Computed values

Calculations on near-interfacial V_O defect with one S atom added, a-Al2O3 on a-SiO2 (0.6 Å into the a-Al2O3 from interface 1) with TASK (remark: one site in one model; the glass itself may hold the carrier; includes a wider rearrangement of the stack; its depth differs with its charge; the same calculation in HSE06 missed its lab check) yield a (+2/0) charge transition level above the VBM of amorphous Al2O3 of 0.32 eV. With HSE06 hybrid DFT, we obtain for a near-interface V_Ga at the Al2O3/In0.5Ga0.5As(001) interface, As-terminated (8.4 Å deep in In0.5Ga0.5As at the lower interface 2, As-terminated In0.5Ga0.5As(001)/Al2O3, 4 As neighbours) (remark: one site in one model; one charge is only metastable; the defect moves or rebonds away from this site; not converged with the cell's size; this method missed its lab check) a (+1/-3) charge transition level above the VBM of amorphous Al2O3 of 4.18 eV and a thermodynamic transition level (+1/-3), energy below the conduction band minimum of amorphous Al2O3 of 1.26 eV.